1. amorphous 71.8SiO2–16B2O3–6.4P2O5–5.8Li2O (mol%): r²SCAN+rVV10 (remark: a learned potential made the glass) density 2.198 g/cm³, Young's modulus 53.8 GPa, mean coordination of the cations 3.75, mean bond length 1.591 Å, formation energy -2.76 eV/atom
2. a-Si61N25H14 (2.332 g/cm3): r²SCAN with HSE06's shift (remark: a learned potential made the glass; this method failed a lab check: refractive index) refractive index at 633 nm 3.235
3. amorphous 36.8In2O3–34.2Ga2O3–29.1SnO2 (mol%): r²SCAN+rVV10 (remark: a learned potential made the glass) density 6.269 g/cm³, Young's modulus 118 GPa, mean coordination of the cations 5.29, mean bond length 2.048 Å, formation energy -1.86 eV/atom
4. amorphous 62.6SnO2–25.7HfO2–11.7Al2O3 (mol%): r2SCAN meta-GGA (remark: a learned potential made the glass) static dielectric constant 14.3